Ga₂BN₂P in No. 44 | r2SCAN meta-GGA | unit-cell parameter a 3.207 Å | b lattice parameter 9.318 Å | c-axis length 4.673 Å | crystallographic density D_x 4.977 g/cc | mean NN distance 1.790 Å
Cr₂Co in No. 227, -1% equibiaxial strain in (111) | r2SCAN meta-GGA | unit-cell parameter a 6.433 Å | crystallographic density D_x 8.131 g/cc | mean NN distance 2.395 Å | shortest Cr–X distance (X in the first shell) 2.260 Å | d_max from Cr to its first coordination shell 2.289 Å | ε_zz (z normal to the (111) plane) 0.858 %
NaYOsH₆ in No. 216, 4 GPa | r2SCAN meta-GGA | unit-cell parameter a 6.914 Å | crystallographic density D_x 6.193 g/cc | mean NN distance 1.868 Å | shortest Os–X distance (X in the first shell) 1.703 Å | d_max from Os to its first coordination shell 1.703 Å | volumetric strain -4.815 %
Pb₃SnSeTe₃ in No. 123 | r2SCAN meta-GGA | unit-cell parameter a 4.536 Å | c-axis length 12.80 Å | crystallographic density D_x 7.577 g/cc | mean NN distance 3.154 Å